With r2SCAN, we obtain for Ta4ReWMnCu [Pmm2] a ΔEf of -0.12 eV per atom.
Calculations on Fe4IrAl5 [P4/mmm, No. 123] with PET-OMat-S (machine-learned potential) yield a ΔEf of -0.46 eV per atom.
With LDA, we obtain for ZrTaCoSi2 [I-4m2] (remark: doubtful: it includes the strain energy of another functional's geometry) a ΔEf of -0.47 eV per atom.
Calculations on GaTeS [P21/c, No. 14] with PET-OMAD-S (machine-learned potential) yield a ΔEf of -0.40 eV per atom.
Calculations on GeSc2Se2Te2 [R-3m, No. 166] with PET-OMAD-S (machine-learned potential) yield a ΔEf of -0.56 eV per atom.
Calculations on ordered InP0.5As0.5 [P-3m1, No. 164] with r2SCAN yield a ΔEf of -0.06 eV per atom.
Calculations on MgRuCo2C [P4/mmm, No. 123] with SevenNet-0 (machine-learned potential) yield a ΔEf of -0.08 eV per atom.
With r2SCAN, we obtain for HgScAu [P-62m, No. 189] a ΔEf of -0.59 eV per atom.
Calculations on AgAuGa2Se4 [I-4, No. 82] with LDA (remark: doubtful: it includes the strain energy of another functional's geometry) yield a ΔEf of -0.32 eV per atom.
Calculations on TiMoAl6 [C2/m, No. 12] with r2SCAN yield a ΔEf of -0.41 eV per atom.
With WC, we obtain for Nb2Fe3Al [P4/mmm, No. 123] a ΔEf of -0.24 eV per atom.
With mBEEF, we obtain for Pt5S [C2/m, No. 12] (remark: doubtful: it includes the strain energy of another functional's geometry) a ΔEf of 0.14 eV per atom.
With r2SCAN, we obtain for BaZnSb2 [P4/nmm] a ΔEf of -0.74 eV per atom.
With PBEsol, we obtain for Li3SbS4 [I4/mmm] a ΔEf of -0.76 eV per atom.
With r2SCAN, we obtain for NaBaZnSb [F-43m] a ΔEf of -0.56 eV per atom.
Calculations on Mn3Fe3Co2Ni2 [P4mm, No. 99] with PBEsol (remark: doubtful) yield a ΔEf of 0.02 eV per atom.